Computed values

According to diffusion Monte Carlo on cohesion (with LDA's fixed nodes, against r²SCAN+rVV10), fluorite-type barium difluoride has a change in cohesive energy on going from DFT to diffusion QMC of -0.16 eV atom⁻¹.

At the r2SCAN level, Cu4MnSe4 (space group C2/m) shows a ρ of 6.32 g/cc, an E_hull (compound itself excluded from the hull) of 116 meV/atom, an atomization energy per atom of 3.46 eV atom⁻¹ and a total DOS at the Fermi energy of 0.29 per eV per atom.